First-principles data

| Formula | System | Theory | Length of the new C-O bond in the product [Å] |
|---|---|---|---|
| (-111) facet of monoclinic HfO2 bearing 2.3 terminal and 2.3 bridging hydroxyl (OH) groups per square nanometer | reaction Mo(CO)6 → MoC6O6* (in which the surface's O-H bond parts), 1.31 nm² cell | r2SCAN+rVV10 | 1.32 |